Computed values

crystal; system; theory; remark; ¹¹⁵In nuclear quadrupole coupling constant (C_Q) [MHz]
InGaZnO₄ in the amorphous state; "In atom (bonded to 5 O; 2.41 Å from the defect) at an O vacancy holding two H (charge +2; as one H on metal and a hydroxyl; the missing O was bonded to 2 Ga and 1 Zn; nearest metals Ga at 2.0 Å, Zn at 2.1 Å, Ga at 2.5 Å, Ga at 3.1 Å and In at 3.4 Å)"; HSE06 on r2SCAN geometries; "such values missed their lab check, which had only other elements; a learned potential made the glass"; 201